DFT results

According to DFT (r2SCAN), a (111)-oriented surface of Y2Al3Si4 (yttrium aluminum silicide) [Cmce] has a γ_surf of 0.9 J m⁻². At the DFT (r2SCAN) level, a (013)-oriented surface of ZrCrSi (zirconium chromium silicide) [Pnma] shows a γ_surf of 2.1 J m⁻².